We ran r2SCAN on rhombohedral MnRh₂Al₄ (R-3m, No. 166) and found that its bulk modulus B0 is 151 GPa. We ran r2SCAN+rVV10 on tetragonal Ni₅Zn₃GaAs (P4mm, No. 99) and found that its formation enthalpy is -0.20 eV atom⁻¹. We ran r2SCAN on tetragonal SmBe₂Si₂ (I4/mmm, No. 139) (remark: 4f moments left out) and found that its total magnetic moment per atom is 0.00 μ_B/atom. We ran HSE06 on CuGaCl4 (I-4) and found that its formation enthalpy is -1.09 eV atom⁻¹. When monoclinic Cs₂Bi₄O₁₁ (C2/m, No. 12) is calculated with r2SCAN, the density is 6.68 g cm⁻³, the decomposition energy ΔEd (compound minus competing phases) is 20 meV atom⁻¹ and the cohesive energy Ec is 3.56 eV atom⁻¹. When cubic MoO₃ (P2₁3, No. 198) is calculated with r2SCAN, the density is 3.47 g cm⁻³, the decomposition energy ΔEd (compound minus competing phases) is 28 meV atom⁻¹ and the cohesive energy Ec is 5.58 eV atom⁻¹. In experiments on MoO3 (Pnma), the density is 4.7 g/cm³ (given as relative density). In experiments on MoO3 (rhombic, Pnma), the cohesive energy is 5.5367 eV per atom (0 K). We ran r2SCAN on trigonal W₃₁N₄₈ (P-31m, No. 162) and found that its formation enthalpy is -0.47 eV atom⁻¹. We ran r2SCAN on hexagonal RbNbS₂ (P6₃/mmc, No. 194) and found that its density is 4.74 g cm⁻³, its decomposition energy ΔEd (compound minus competing phases) is 61 meV atom⁻¹ and its cohesive energy Ec is 4.61 eV atom⁻¹. When TcO(PO4) (P4/n) is calculated with r2SCAN, the total magnetic moment per atom is 0.00 μ_B/atom. We ran r2SCAN on half-Heusler NbRuSb (F-43m) and found that its density is 8.97 g cm⁻³, its decomposition energy ΔEd (compound minus competing phases) is -215 meV atom⁻¹ and its cohesive energy Ec is 5.62 eV atom⁻¹. When Tl2Ce4O11 (P21/c) is calculated with r2SCAN, the average volume per atom is 14.1 A^3/atom. When L21 Ru₂HfSn is calculated with HSE06, the calculated electronic band gap is 0.35 eV. We ran r2SCAN on the (113) face of tetragonal ScFeGa₅ (P4/mmm, No. 123) and found that its workfunction is 4.21 eV. When a neutral Fe vacancy in MnFe3NiAl3 (R-3m) (Fe-rich) is calculated with r2SCAN, the defect formation energy is 0.67 eV. We ran r2SCANh on tetragonal Ag₈ReP₇N₁₆ (P-4, No. 81) and found that its formation enthalpy is -0.10 eV atom⁻¹. We ran r2SCANh on triclinic Y₁₁Al₂₃Ge₂N₃₆ (P1, No. 1) and found that its calculated band gap in the presence of spin-orbit coupling is 2.26 eV and its decomposition energy ΔEd (compound minus competing phases) is 116 meV atom⁻¹.